{"compound": "Cd₅SSeTe₃", "space_group": "#160", "system": "+1.6% uniaxial strain along [0001], other dimensions held", "method": "r2SCAN", "remark": "without LO-TO splitting", "highest phonon wavenumber at q = 0 (without LO–TO splitting) [1/cm]": 263}
{"compound": "Zn₃SnTe₄", "space_group": "#121", "method": "PET-OMat-S (machine-learned potential)", "remark": "without LO-TO splitting", "highest phonon wavenumber at q = 0 (without LO–TO splitting) [1/cm]": 168}
{"compound": "GeHfO4", "space_group": "Cmmm", "method": "r2SCAN", "calculated band gap [eV]": 2.26}
{"compound": "MoAlB₄", "space_group": "#191", "system": "-0.8% uniaxial strain along [1-100]", "method": "PBEsol", "remark": "without LO-TO splitting", "highest phonon wavenumber at q = 0 (without LO–TO splitting) [1/cm]": 918}
{"compound": "Cu2ZnCl4", "space_group": "P-42m", "method": "MS-B86bl", "average volume per atom [A^3/atom]": 22.7}
{"compound": "Ba2PtCuSb2", "space_group": "P-6m2", "method": "HSE06", "formation enthalpy [eV per atom]": -0.99}
{"compound": "MgYScPt₂", "space_group": "#119", "method": "PET-OMat-S (machine-learned potential)", "B0 [GPa]": 95}
{"compound": "GaAl₂NP₂", "space_group": "#44", "method": "vdW-DF2", "transverse sound velocity vt of the polycrystalline aggregate [km s⁻¹]": 4.370, "elastic Debye temperature θD [K]": 548.9}
{"compound": "Ba₃Ca", "space_group": "#221", "method": "LDA", "average volume per atom [A^3/atom]": 49.4}
{"compound": "Ag₃Tl₂BiO₆", "space_group": "#12", "method": "r2SCAN+D4", "remark": "doubtful: the cell and its end members may not have kept one structure", "energy relative to the composition-weighted average of AgTlO₂ and AgBiO₂ in their R-3m forms [meV atom⁻¹]": -25.51}
{"compound": "BeHg₇SSe₇", "space_group": "#156", "method": "PET-MAD-S 1.6+D3(BJ) (machine-learned potential)", "average volume per atom [A^3/atom]": 27.2}
{"compound": "Ca₆MgCd₃In₂", "space_group": "#107", "method": "SevenNet-0 (machine-learned potential)", "average volume per atom [A^3/atom]": 29.1}
{"compound": "Cs2SI4", "space_group": "I4/mmm", "method": "r2SCAN+D4", "calculated smallest direct gap [eV]": 1.815}
{"compound": "NaTi₂BiO₆", "space_group": "#146", "method": "LDA", "formation enthalpy [eV per atom]": -2.69}
{"compound": "SrBa3S4", "space_group": "R-3m", "method": "PBEsol", "stiffness matrix element C13 [GPa]": 34.88, "stiffness matrix element C33 [GPa]": 75.27, "stiffness matrix element C44 [GPa]": 36.66, "Voigt-Reuss-Hill Poisson ratio ν_VRH": 0.259, "speed of sound (longitudinal, polycrystalline) [km s⁻¹]": 4.441, "transverse sound velocity vt of the polycrystalline aggregate [km s⁻¹]": 2.533}
{"compound": "TaSi₃C₄", "space_group": "#160", "method": "PET-OMAD-S (machine-learned potential)", "formation enthalpy [eV per atom]": -0.08}
{"compound": "Ca₃InO", "space_group": "#221", "system": "at 2 GPa", "method": "r2SCAN", "average DOS within approximately ±0.2 eV of the Fermi level [states/eV per atom]": 0.654, "direction-averaged Drude plasma frequency [eV]": 3.816, "ρ × λ (directional average) [10⁻¹⁶ Ω m²]": 15.38}
{"compound": "defect chalcopyrite cadmium gallium sulfide", "method": "PBEsol", "B0 [GPa]": 41}
{"compound": "strontium pyrotantalate (Sr₂Ta₂O₇)", "space_group": "#63", "system": "at 10 GPa", "method": "HSE06", "calculated smallest direct gap [eV]": 4.369, "measured": "Sr2Ta2O7 (Cmcm) at ambient pressure: band gap 4.6 eV (powder)"}
{"compound": "RuNi₂Al₃", "space_group": "#123", "method": "sX-LDA", "average DOS within approximately ±0.2 eV of the Fermi level [states/eV per atom]": 0.234}
{"compound": "Hf₃Si₂", "space_group": "#127", "system": "-2% biaxial strain in the (110) plane", "method": "MACE-MPA-0 (machine-learned potential)", "remark": "without LO-TO splitting", "highest phonon wavenumber at q = 0 (without LO–TO splitting) [1/cm]": 376}
{"compound": "W₃Ti", "space_group": "#40", "method": "r2SCAN", "total EPC strength λ": 0.887, "electron mean free path at room temperature [nm]": 1.788}
{"compound": "Zn2MnI6", "space_group": "P-31m", "method": "LDA", "magnetic moment [μ_B/atom]": 0.56}
{"compound": "Ba₂SrSeO₆", "space_group": "#225", "method": "HSE06", "calculated smallest direct gap [eV]": 4.542}